DFT results

the gas-phase reaction Ti(NMe2)2(OH)2 → Ti(NMe2)(OH)2 + NMe2 was studied in PBE0-D3(BJ), where its length of the Ti-N bond to the dissociating ligand before dissociation equals 1.886 Å, its total Wiberg-Mayer bond order to the leaving ligand equals 0.99, its relaxed force constant (1/compliance constant) of the scissile bond equals 320 N/m, its sum of Bader atomic charges over the leaving ligand in the reactant equals -0.49 e and its D_e (frozen fragment geometries) equals 339 kJ/mol.
Within PBE0-D3(BJ), the gas-phase reaction Ti(NH2)3(NMe2) → Ti(NH2)3 + NMe2 is found to have a length of the Ti-N bond to the dissociating ligand before dissociation of 1.875 Å, a total Wiberg-Mayer bond order to the leaving ligand of 1.04, a relaxed force constant (1/compliance constant) of the scissile bond of 332 N/m, a sum of Bader atomic charges over the leaving ligand in the reactant of -0.48 e and a D_e (frozen fragment geometries) of 349 kJ/mol.